DFT results

At the r2SCAN+rVV10 level, cesium magnesium triiodide (space group P6₃/mmc) shows an average atomic basin volume of cesium from Bader analysis of 41.4 Å^3, an average atomic basin volume of magnesium from Bader analysis of 6.4 Å^3 and an average atomic basin volume of iodine from Bader analysis of 50.9 Å^3.